Simulation summary

DD-PBE0 on HSE06 geometries run on wurtzite AlN (P63mc), Ca on Al's site next to interstitial H, charge -1, spin 1/2, about Cs symmetry, nucleus: Al with 4 N at 1.82 to 1.91 Å, 3.91 Å from the atom with the most spin, mean of 2 alike (remark: this charge is never the stable one; the isotropic part lacks core polarization) finished: a_iso(²⁷Al) = 38.2 MHz, ²⁷Al dipolar hyperfine coupling b (A_∥ = a_iso + 2b) = 3.93 MHz
DD-PBE0 on HSE06 geometries run on alpha-Al2O3 (R-3c), Zn on Al's site next to a vacancy of O, charge 0, spin 1/2, about C1 symmetry, nucleus: Al with 5 O at 1.80 to 1.96 Å, 3.33 Å from the atom with the most spin (remark: the isotropic part lacks core polarization) finished: a_iso(²⁷Al) = 29.5 MHz, ²⁷Al dipolar hyperfine coupling b (A_∥ = a_iso + 2b) = 5.98 MHz